Calculations on Si substituting for B (next to 4 N) in B5N3P2 (Imm2) (1 in 35) with r2SCAN meta-GGA yield a length of lattice vector a of 2.848 Å, a lattice constant b of 14.46 Å, a c lattice constant of 3.946 Å, a doped-site bond distance d_avg, averaged over the 4 nearest neighbours of 1.770 Å and an atomic volume change ΔΩ/Ω0 of 1.279 %.